DFT results

otherwise H-covered Ge(110), reaction SiCl3* + H* → SiCl2* + HCl(g) (elimination from an adsorbed fragment; the group's Cl leaves with the other site's H) at two bonded surface atoms (Ge-SiCl3 and Ge-H), 1.36 nm² cell / RPBE//r²SCAN+rVV10 (remark: not checked against measurements; a state with two lone dangling bonds may have a lower, spin-polarized form; other bonds change too) / energy change of reaction, final state = separated products 1.77 eV / surface reaction energy excluding product desorption 1.63 eV / E_des (product) 0.13 eV
otherwise bare InN(10-10), reaction Ga(CH3)2* + H* → GaCH3* + CH4(g) (elimination from an adsorbed fragment; the group's CH3 leaves with the other site's H) at two bonded surface atoms (In-H and N-Ga(CH3)2), 1.61 nm² surface cell / r²SCAN+rVV10 (remark: not checked against measurements; a carrier lies partly on the slab's underside; the surface rearranged as it relaxed) / energy change of reaction, final state = separated products 0.39 eV / surface reaction energy excluding product desorption 0.14 eV / E_des (product) 0.25 eV
reaction NH* → H* + N* on Al/Cu-terminated η2-CuAl(001) (axes b < c < a) / r²SCAN+rVV10//rev-vdW-DF2 (remark: not checked against measurements) / Δ_rE for separately adsorbed species 0.41 eV
amorphous Zn2SiO4, reaction Zn-O + H2 → Zn-H + H-O of one molecule with one Zn-O bond, at one 3.4 Å bond picked for a low transition state, with the attacked Zn bonded to 3 O, and the leaving O to 1 Si and 1 Zn at angles of 107° and 120° to the bond / r²SCAN on r²SCAN+rVV10 geometries (remark: the same calculation in r2SCAN+rVV10 missed its lab check on reaction energies; a learned potential made the glass; other bonds change too; the search is unsure in glasses with a metal; reducing the cations instead may be far more favourable; the attacked bond doesn't fully break; counted from a lower form of the glass) / reaction energy relative to the gas-phase molecule and the pristine glass (negative = exothermic) -0.09 eV
otherwise bare GaAs(110), reaction H* + H* → H2(g) (recombinative desorption) at two top atoms that face each other across a trough (Ga-H and As-H), 1.35 nm² surface cell / RPBE//r²SCAN+rVV10 (remark: not checked against measurements) / energy change of reaction, final state = separated products -0.50 eV / surface reaction energy excluding product desorption -0.44 eV / E_des (product) -0.06 eV
reaction Rh(CH2CHCH2)3* + H* → Rh(CH2CHCH2)2* + CH3CHCH2* on the Rh(111) surface / optB88-vdW//rev-vdW-DF2 (remark: this method puts whole depositions too far uphill) / Δ_rE for separately adsorbed species -1.71 eV
elementary step AlH3Cl* + * → AlH3* + Cl* on NiAl(100) with Al termination / optB88-vdW//rev-vdW-DF2 (remark: this method puts whole depositions too far uphill) / Δ_rE for separately adsorbed species -0.14 eV
AlCl2F* → AlClF* + Cl* step on Al-terminated D0₂₃-ZrAl3(110) / rev-vdW-DF2 (remark: this method puts whole depositions too far uphill) / Δ_rE for separately adsorbed species 0.08 eV
HCOOH* → CHOH* + O* on Ir(211) precovered with 9.1 CO/nm², surface cell area 1.09 nm² / r²SCAN+rVV10//rev-vdW-DF2 (remark: not checked against measurements) / Δ_rE for separately adsorbed species 1.02 eV
hydroxylated α-Al2O3(0001) (15.3 bridging OH nm⁻²), reaction O-H* + O-Ga(OH)2* → (O)2Ga(OH)* + H2O (condensation; following O-H* + GaMe3 → O-GaMe2* + CH4 and then O-GaMe2* + H2O → O-GaMe(OH)* + CH4 and then O-GaMe(OH)* + H2O → O-Ga(OH)2* + CH4; the grafted Ga is bonded to one O and one OH of the surface), 1.37 nm² supercell / r²SCAN+rVV10 (remark: not checked against measurements) / energy of reaction including desorption of the gaseous product 1.27 eV / ΔE_r (to separated products, best site found) 0.36 eV / surface reaction energy before desorption of the gaseous product 0.34 eV / energy cost of releasing the product molecule from the surface into the gas phase 0.94 eV
reaction Si2H6* → 2 SiH3* on Si-terminated MnP-type RhSi(011) (axes b < a < c) precovered with 4.4 CH2CHCH2 per nm², surface cell area 1.58 nm² / rev-vdW-DF2 (remark: not checked against measurements; an adsorbed state may be short-lived) / Δ_rE for separately adsorbed species -1.30 eV
dissociation of adsorbed SiHI2 into adsorbed SiI2 and H on Mo/Si-terminated tetragonal MoSi2(110) / optB88-vdW//rev-vdW-DF2 (remark: not checked against measurements) / Δ_rE for separately adsorbed species 0.26 eV
the reaction SiH3CH3* → SiH2CH3* + H* on Si-terminated NbSi2(10-12) precovered with 7.8 CH3 per nm², 1.53 nm² cell / optB88-vdW//rev-vdW-DF2 (remark: not checked against measurements; the surface itself rearranges; the layer rearranges into a higher form than its reference, and a lower one may exist; an adsorbed state may be short-lived; may include a further rebuilding of the surface) / Δ_rE for separately adsorbed species 0.09 eV
CH2C* → CHC* + H* on Si/Ti-terminated Ti5Si3(0001) / r²SCAN+rVV10//rev-vdW-DF2 (remark: not checked against measurements; run without spin, with rev-vdW-DF2's change with spin added; the program warned about an electronic state; an adsorbed atom has sunk below the surface) / Δ_rE for separately adsorbed species -1.70 eV
hydroxylated MgO(111), with 13.1 bridging OH per nm², reaction O-H* + O-Mg(EtCp)* → (O)2Mg* + EtCpH (later ligand exchange; following O-H* + Mg(EtCp)2 → O-Mg(EtCp)* + EtCpH; the grafted Mg is bonded to one O and two OH of the surface), 0.91 nm² cell / rev-vdW-DF2//r²SCAN+rVV10 (remark: not checked against measurements) / energy of reaction including desorption of the gaseous product 2.49 eV
Si3H8(ads) → SiH3SiH2SiH2(ads) + H(ads) on Si-terminated CoSi2(111), iPr-dad-precovered at 0.7 nm⁻², 1.49 nm² cell, iPr-dad: 1,4-diisopropyl-1,4-diazabutadiene / RPBE//rev-vdW-DF2 (remark: not checked against measurements; an adsorbed state may be short-lived) / Δ_rE for separately adsorbed species -0.85 eV
otherwise bare AlN(10-10), reaction NH2* + H* → NH* + H2(g) (elimination from an adsorbed fragment; the group's H leaves with the other site's H) at two bonded surface atoms (Al-NH2 and N-H), 1.23 nm² surface cell / HSE06-D3(BJ)//r²SCAN+rVV10 (remark: not checked against measurements; other bonds change too; the initial surface has a lower form; the path's product lies well above the lowest; the surface rearranged as it relaxed) / energy change of reaction, final state = separated products 4.55 eV / surface reaction energy excluding product desorption 4.39 eV
decomposition of CH2CO* into CH2C* and O* over Ni/Si-terminated NiSi(010) (lattice constants ordered b < a < c) / r²SCAN+rVV10//rev-vdW-DF2 (remark: not checked against measurements) / Δ_rE for separately adsorbed species -0.87 eV
RuAl(110) with 1.0 Cl per nm² on its terrace, etch step *RuCl + *Cl → RuCl2(g) (the Ru is an adatom, and takes Cl from the terrace), 1.00 nm² cell / rev-vdW-DF2//r²SCAN+rVV10 (remark: not checked against measurements; its electronic state is in doubt; r2SCAN+rVV10's magnetism here may be an artefact; the open-shell product is less sure) / ΔE_rxn including desorption of the products 5.15 eV / reaction energy of the product desorption step 4.85 eV
acac release from surface-bound AlH(acac) on Al-terminated Ni2Al3(10-11), with both fragments remaining adsorbed, acac: acetylacetonate / optB88-vdW//rev-vdW-DF2 (remark: this method puts whole depositions too far uphill) / Δ_rE for separately adsorbed species 0.21 eV
hydroxylated monoclinic HfO2(-111), with 2.3 terminal OH and 2.3 bridging OH per nm², reaction O-H* + O-SiCl3* → (O)2SiCl2* + HCl (later ligand exchange; following O-H* + SiCl4 → O-SiCl3* + HCl; the grafted Si is bonded to two O of the surface), 1.31 nm² supercell / RPBE//r²SCAN+rVV10 (remark: not checked against measurements) / ΔE_r (to separated products, best site found) -0.07 eV
a-SiCN:H (21 at.% H, Si46N32C26H28), reaction Si-C + HCl → Si-Cl + H-C of one molecule with one Si-C bond, mean value for 2 representative bonds / rev-vdW-DF2 on r²SCAN+rVV10 geometries (remark: the same calculation in r2SCAN+rVV10 missed its lab check on reaction energies; the glass is a bond-switching model; this glass's gap and easiest reactions may be those of defects; many such bonds gave no path) / reaction energy relative to the gas-phase molecule and the pristine glass (negative = exothermic) -0.35 eV
loss of a single I ligand (Al(acac)I2* → Al(acac)I* + I*) on IrAl(110) with mixed Al/Ir termination, acac: acetylacetonate / r²SCAN+rVV10//rev-vdW-DF2 (remark: this method puts whole depositions too far uphill) / Δ_rE for separately adsorbed species -0.69 eV
H-terminated Ge(111) except at the reaction site, reaction F* + H* → HF(g) (recombinative desorption) at two neighbouring top atoms (Ge-F and Sn-H), 1.25 nm² surface cell / r²SCAN+rVV10 (remark: not checked against measurements) / energy change of reaction, final state = separated products 1.64 eV / surface reaction energy excluding product desorption 1.26 eV / E_des (product) 0.38 eV